DFT results

## tetragonal iridium mercury silicide (Ir₄Hg₃Si) [I4/mmm]
hybrid DFT (HSE06) results
formation energy: 0.29 eV/atom

## monoclinic zinc lead tin sulfide (ZnPb₂SnS₄) [C2/m]
DFT (LDA) results
remark: doubtful: it includes the strain energy of another functional's geometry
formation energy: -0.54 eV/atom

## orthorhombic barium palladium arsenide (Ba₂Pd₃As₃) [Immm]
DFT (r2SCAN) results
formation energy: -0.95 eV/atom

## orthorhombic intermetallic ZnPt₄Ni₂Pd₂ [Imm2]
r2SCAN+rVV10 results
remark: doubtful: it includes the strain energy of another functional's geometry
formation energy: -0.17 eV/atom